Computed values

r2SCAN+rVV10 predicts that Ag1 Cl4 Cs2 I1 (Imma) has a formation energy of -1.31 eV/atom.
r2SCAN+U+rVV10 predicts that Ag2 Cu1 O6 Se2 (C2/m) has a formation energy of -0.67 eV/atom.
r2SCAN gives Ra3Nb2O2(PO4)4 (P-1) a formation energy of -2.90 eV/atom.
r2SCAN+rVV10 predicts that Na3Sr2YbBi3 (Amm2) has a formation energy of -0.86 eV/atom.
r2SCAN+rVV10 predicts that C16H26Cl2N4O4Pt (P-1) has a formation energy of -0.19 eV/atom.
r2SCAN gives Ca8 N4 S1 (F4̄3m) a formation energy of -1.10 eV/atom.
r2SCAN+U predicts that Bi2 Fe1 O6 Ti1 (Pm) has a formation energy of -1.96 eV/atom.
r2SCAN+rVV10 predicts that Cs2NaAmBr6 (Fm-3m) has a formation energy of -1.96 eV/atom.
r2SCAN+rVV10 predicts that Al1 Br1 Te1 (P2₁/c) has a formation energy of -0.86 eV/atom.
r2SCAN gives Ni4 P6 Sr1 (C2/c) a formation energy of -0.57 eV/atom.
r2SCAN gives O6 Pu1 Ra2 Sc1 (Fm3̄m) a formation energy of -3.31 eV/atom.
r2SCAN+rVV10 predicts that C21H16N2O (Cc) has a formation energy of -0.07 eV/atom.
r2SCAN predicts that ZnGaAl (Amm2) has a formation energy of 0.06 eV/atom.
r2SCAN+rVV10 predicts that Ba8 Bi5 Se1 (I4̄) has a formation energy of -1.35 eV/atom.
r2SCAN predicts that zinc orthotitanate (C2/m) has a formation energy of -2.30 eV/atom. When Zn2TiO4 (Fd-3m) is measured, the formation enthalpy is -1650 kJ/mol (298 K).
r2SCAN+U predicts that Pu(SeO3)2 (P21/c) has a formation energy of -1.81 eV/atom.
r2SCAN gives CaMg4Au (Pmma) a formation energy of -0.34 eV/atom.
r2SCAN gives La5 Mg6 Sr1 (Immm) a formation energy of -0.10 eV/atom.
r2SCAN+U gives La3Cr2CmV2O12 (Pmm2) a formation energy of -3.16 eV/atom.
r2SCAN predicts that Cr5 Ga1 (Cmmm) has a formation energy of -0.05 eV/atom.
r2SCAN predicts that Rh2 Ta1 (I4₁/amd) has a formation energy of -0.63 eV/atom.
r2SCAN gives Au6 Mg1 Sb1 (P4/mmm) a formation energy of -0.14 eV/atom.
r2SCAN predicts that Mo3 Nb3 Ta2 (Immm) has a formation energy of -0.11 eV/atom.
r2SCAN gives Cu1 Pd2 Pt4 (C2/m) a formation energy of -0.06 eV/atom.
r2SCAN gives Pa1 Rh1 S3 Tl1 (Cmcm) a formation energy of -1.22 eV/atom.
r2SCAN predicts that VCoIr2 (P4/mmm) has a formation energy of -0.39 eV/atom.
r2SCAN gives In4 La5 Mg4 (I4/m) a formation energy of -0.45 eV/atom.
r2SCAN gives Sn1 V3 (Cmcm) a formation energy of -0.11 eV/atom. Experimentally, Sn1 V3 (cubic, Pm-3n) has a formation enthalpy of -66.9 kJ/mol (298 K).
r2SCAN predicts that Cu1 Ga1 Ge1 Ti1 (P4/nmm) has a formation energy of -0.34 eV/atom.
r2SCAN predicts that FrRbSeO3 (P-3m1) has a formation energy of -1.57 eV/atom.
r2SCAN predicts that Ca1 In9 Mg3 (C2/m) has a formation energy of -0.14 eV/atom.
r2SCAN+rVV10 predicts that Ba2Pd2Bi (Immm) has a formation energy of -0.78 eV/atom.